HSE06 hybrid DFT run on wurtzite GaN [P63mc], As on N's site next to Mg on Ga's site, charge 0, spin 1/2, about C3v symmetry, nucleus: Mg with 4 N at 1.99 to 2.46 Å and 1 As at 2.52 Å, part of the defect, 2.52 Å from the atom with the most spin (remark: the isotropic part lacks core polarization) finished: smallest-magnitude principal value of the ²⁵Mg hyperfine tensor = 2.56 MHz, ²⁵Mg principal hyperfine coupling constant of intermediate magnitude = 7.48 MHz, ²⁵Mg principal hyperfine coupling constant of largest magnitude = 7.48 MHz
HSE06 hybrid DFT run on 4H-carborundum, magnesium on the silicon site next to magnesium on the silicon site, 4H polytype, charge -1, spin 3/2, on the hexagonal site of Si and the quasi-cubic site of Si, about C1 symmetry, nucleus: Mg with 4 C at 2.05 to 2.17 Å, part of the defect, 2.07 Å from the atom with the most spin (remark: the isotropic part lacks core polarization) finished: smallest-magnitude principal value of the ²⁵Mg hyperfine tensor = 0.36 MHz, ²⁵Mg principal hyperfine coupling constant of intermediate magnitude = 2.13 MHz, ²⁵Mg principal hyperfine coupling constant of largest magnitude = 4.33 MHz
HSE06 hybrid DFT run on beta-gallia, magnesium on the gallium site next to magnesium on the gallium site, charge 0, spin 1, on the Ga site with 4 O at a mean 1.84 Å and the Ga site with 6 O at a mean 2.00 Å, about C1 symmetry, nucleus: Mg with 6 O at 2.01 to 2.13 Å, part of the defect, 2.08 Å from the atom with the most spin (remark: the isotropic part lacks core polarization) finished: smallest-magnitude principal value of the ²⁵Mg hyperfine tensor = 0.83 MHz, ²⁵Mg principal hyperfine coupling constant of intermediate magnitude = 1.20 MHz, ²⁵Mg principal hyperfine coupling constant of largest magnitude = 1.26 MHz
HSE06 hybrid DFT run on elemental silicon, magnesium at an interstitial site, charge +1, spin 1/2, about Td symmetry, nucleus: Mg with 10 Si at 2.50 to 2.78 Å, part of the defect and with the most spin (remark: probably depends on the cell's size; sensitive to the k-mesh; the isotropic part lacks core polarization) finished: smallest-magnitude principal value of the ²⁵Mg hyperfine tensor = -97.5 MHz, ²⁵Mg principal hyperfine coupling constant of intermediate magnitude = -97.5 MHz, ²⁵Mg principal hyperfine coupling constant of largest magnitude = -97.5 MHz
HSE06 hybrid DFT run on magnesia, titanium on the magnesium site next to the magnesium vacancy, charge +1, spin 1/2, about Cs symmetry, nucleus: Mg with 6 O at 2.01 to 2.23 Å, 2.23 Å from the atom with the most spin (remark: HSE06, which gave the structure, may spread the hole too far; the isotropic part lacks core polarization) finished: smallest-magnitude principal value of the ²⁵Mg hyperfine tensor = 4.02 MHz, ²⁵Mg principal hyperfine coupling constant of intermediate magnitude = 6.40 MHz, ²⁵Mg principal hyperfine coupling constant of largest magnitude = 6.40 MHz
HSE06 hybrid DFT run on monoclinic hafnium dioxide, carbon on the oxygen site next to magnesium on the hafnium site, charge 0, spin 1, on the O site with 3 Hf at a mean 2.08 Å, about C1 symmetry, nucleus: Mg with 6 O at 1.99 to 2.31 Å and 1 C at 2.36 Å, part of the defect, 2.36 Å from the atom with the most spin (remark: the ground state is unsure; the isotropic part lacks core polarization) finished: smallest-magnitude principal value of the ²⁵Mg hyperfine tensor = 0.14 MHz, ²⁵Mg principal hyperfine coupling constant of intermediate magnitude = 1.08 MHz, ²⁵Mg principal hyperfine coupling constant of largest magnitude = 1.36 MHz
HSE06 hybrid DFT run on C [Fd-3m], Mg on C's site next to O on C's site, charge +2, spin 1, about C3v symmetry, nucleus: Mg with 1 O at 1.77 Å and 11 C at 1.87 to 2.57 Å, part of the defect, 1.87 Å from the atom with the most spin (remark: the isotropic part lacks core polarization) finished: smallest-magnitude principal value of the ²⁵Mg hyperfine tensor = 13.4 MHz, ²⁵Mg principal hyperfine coupling constant of intermediate magnitude = 13.4 MHz, ²⁵Mg principal hyperfine coupling constant of largest magnitude = 23.9 MHz